DFT results

Calculations on a regular Ge-Ge bond with added H near the interface of GeO2 on Ge(001) (model 2) (0.0 Å into the Ge from interface 1) with HISS (remark: one site in one model; the passivant doesn't stay bonded at the defect; not checked against measurements) yield an energy of passivation with H2 molecules as the source or sink of atoms (EF midway between the Ge VBM and CBM, negative if exothermic) of -0.02 eV.